the gas-phase dissociation SiMe2(SiMe3) → SiMe2 + SiMe3 was studied in r2SCAN-D4//ωB97X-D3(BJ) (remark: not checked against measurements), where its energy required to break the bond at T = 0 K equals 2.51 eV.

the gas-phase dissociation AsH2(NH2) → AsH(NH2) + H was studied in r2SCAN-D4//ωB97X-D3(BJ) (remark: not checked against measurements), where its energy required to break the bond at T = 0 K equals 2.78 eV.

Within B2GP-PLYP-D3(BJ)//ωB97X-D3(BJ), the gas-phase dissociation InCl2(OSiMe3) → InCl(OSiMe3) + Cl (remark: not checked against measurements) is found to have an energy required to break the bond at T = 0 K of 3.69 eV.

Within PBE0-D3(BJ)//ωB97X-D3(BJ), the gas-phase dissociation InCpCl2 → InCpCl + Cl (remark: not checked against measurements) is found to have an energy required to break the bond at T = 0 K of 3.59 eV.